First-principles data

DFT-HSE06 run on HfO₂Zr (space group P321, trigonal) finished: formation energy referenced to the P6̄2m phases of ZrO and HfO = 0.279 meV/atom